DFT results

Crystal & Space group & Case & Functional & Mean outward relaxation of the nearest neighbours around the defect [Å] & max. displacement of host atoms [Å] \\
\hline
FeSc2SiSn & C2/m, no. 12 & neutral point defect Fe_Si, 30-atom simulation cell & DFT-PBEsol & -0.051 & 0.136 \\
Al6Pt2TaTi3 & Imm2, no. 44 & neutral point defect V_Ti (next to 10 Al and 2 Ti), 24-atom simulation cell & DFT-r2SCAN & -0.012 & 0.058 \\
BaCaGaIr & R3m, no. 160 & neutral point defect Ca_Ba, 28-atom simulation cell & DFT-r2SCAN & 0.018 & 0.077 \\
Ga7P2As5 & I-4m2 & neutral As vacancy (site 2 of 3), 28-atom cell & DFT-r2SCAN & -0.175 & 0.993 \\
Au2CaSi2 & I4/mmm, no. 139 & neutral point defect V_Ca, 25-atom simulation cell & DFT-r2SCAN & -0.007 & 0.031 \\
CuGaMg4 & C2/c, no. 15 & neutral point defect Cu_Ga, 24-atom simulation cell & DFT-r2SCAN & -0.051 & 0.101 \\
In4Rb & I4/mmm, no. 139 & neutral point defect V_In (5-fold site), 25-atom simulation cell & DFT-r2SCAN & -0.059 & 0.490 \\
Ga2PdRu & Fm-3m, no. 225 & neutral point defect Ga_Ru, 32-atom simulation cell & DFT-r2SCAN & 0.074 & 0.074 \\